| Formula | System | Functional | Remark | Φ at 5.8 adsorbates per nm² [eV] | q_Bader per adsorbate (average, 5.8 nm⁻²) [e] |
|---|---|---|---|---|---|
| an adlayer of CH3CH(CH2)CH3 on Al-terminated γ-TiAl(110) | 1.37 nm² cell | rev-vdW-DF2 | the surface itself rearranges; at best metastable in rev-vdW-DF2 | 4.22 | -0.70 |